strontium vanadium nitride Sr3VN3 [Cmcm, orthorhombic], neutral strontium vacancy (site 2 of 2), 28-atom cell | DD-RSH-CAM | calculated energy gap between occupied and unoccupied states 0.868 eV | net spin magnetisation per cell 2 μB | max. atomic spin moment ms 0.688 μB